DFT results

Q: What does SevenNet-0 (machine-learned potential) give for Zr₂NbC₂ [#71]?
A: The formation energy per atom is -0.66 eV/atom.

Q: What does PBEsol give for CSi4 [Imm2]?
A: The formation energy per atom is 0.15 eV/atom.

Q: What does PET-OMat-S (machine-learned potential) give for CoTe₅ [#65]?
A: The formation energy per atom is 0.02 eV/atom.

Task: estimate the HSE06+D3(BJ) result for ZrSnPtSe6 [P3m1] (remark: doubtful: it includes the strain energy of another functional's geometry).
Answer: formation energy per atom -0.80 eV/atom

Q: What does r2SCAN give for Ni₉YLa₂ [#166]?
A: The formation energy per atom is -0.30 eV/atom.

Q: What does LDA give for NiGe₂F₆ [#12] (remark: doubtful: it includes the strain energy of another functional's geometry)?
A: The formation energy per atom is -2.02 eV/atom.

Task: estimate the r2SCAN result for CoGeO₃ [#63] (remark: not the ground state).
Answer: formation energy per atom -1.45 eV/atom

Q: What does HSE06 give for AgBa₂B₂S₆ [#12] (remark: doubtful: it includes the strain energy of another functional's geometry)?
A: The formation energy per atom is -1.10 eV/atom.

Task: estimate the SCAN+rVV10 result for Al₄Ag₅ [#193] (remark: doubtful: it includes the strain energy of another functional's geometry).
Answer: formation energy per atom -0.05 eV/atom

Task: estimate the PBEsol result for Ga₂CuTa [#123].
Answer: formation energy per atom -0.21 eV/atom

Task: estimate the PBEsol result for Cs2MoOBr5 [I4mm].
Answer: formation energy per atom -1.50 eV/atom

Q: What does OFR2 give for Al₃BP₃Sb [#38]?
A: The formation energy per atom is -0.36 eV/atom.

Q: What does SevenNet-0 (machine-learned potential) give for PbCu₂BeS₄ [#121]?
A: The formation energy per atom is -0.43 eV/atom.

Q: What does PET-OMat-S (machine-learned potential) give for VZrHfSe₆ [#149] (remark: doubtful: it includes the strain energy of another functional's geometry)?
A: The formation energy per atom is -1.08 eV/atom.

Q: What does BEEF-vdW give for Sc₄La₂Sb₂S [#8] (remark: doubtful: it includes the strain energy of another functional's geometry)?
A: The formation energy per atom is -0.84 eV/atom.

Q: What does PBEsol give for Al₅Ga₂As₄Sb₃ [#160]?
A: The formation energy per atom is -0.25 eV/atom.

Q: What does r2SCAN+rVV10 give for FeRuBa₂O₆ [#225] (remark: doubtful: it includes the strain energy of another functional's geometry)?
A: The formation energy per atom is -2.29 eV/atom.

Task: estimate the HSE06 result for ZrPbLa₂O₆ [#146].
Answer: formation energy per atom -3.06 eV/atom

Q: What does rSCAN give for beta-Fe₂PO₅ [#141] (remark: not the ground state)?
A: The formation energy per atom is -2.03 eV/atom.

Q: What does PET-OMAD-S (machine-learned potential) give for Al₆Sc₂AsP₃ [#38] (remark: doubtful: it relaxed to a cell whose proportions differ from the given one's by over 8%)?
A: The formation energy per atom is -0.39 eV/atom.

Task: estimate the MS-B86bl result for Ta₂K₂Se₃S [#156].
Answer: formation energy per atom -0.89 eV/atom

Q: What does r2SCAN give for Pd₅Eu [#216]?
A: The formation energy per atom is -0.39 eV/atom.

Q: What does vdW-DF2 give for HgPbSeTe [#10]?
A: The formation energy per atom is -0.30 eV/atom.

Q: What does RPA@r2SCAN give for NbTaLi₂O₆ [#146]?
A: The formation energy per atom is -2.80 eV/atom.

Q: What does r2SCAN give for WCo₂Si₃ [#115]?
A: The formation energy per atom is -0.31 eV/atom.

Q: What does r2SCAN give for ZrSi5C6 [P-4m2]?
A: The formation energy per atom is -0.23 eV/atom.

Q: What does PET-MAD-S 1.6 (machine-learned potential) give for Pb₄Sc₅ [#12]?
A: The formation energy per atom is -0.48 eV/atom.

Q: What does AM05 give for Pt2CoNiAl4 [P4mm] (remark: doubtful: it includes the strain energy of another functional's geometry)?
A: The formation energy per atom is -0.78 eV/atom.

Q: What does MACE-MPA-0 (machine-learned potential) give for Ni₂GeSi [#4]?
A: The formation energy per atom is -0.31 eV/atom.

Task: estimate the r2SCAN-L result for ZnGaInO₄ [#160] (remark: doubtful: it includes the strain energy of another functional's geometry).
Answer: formation energy per atom -1.82 eV/atom

Q: What does optB86b-vdW give for LuIn4 [P21/m] (remark: doubtful: it includes the strain energy of another functional's geometry)?
A: The formation energy per atom is -0.22 eV/atom.

Q: What does vdW-DF-cx give for Mo₂WVSe₈ [#44] (remark: doubtful: it includes the strain energy of another functional's geometry)?
A: The formation energy per atom is -0.62 eV/atom.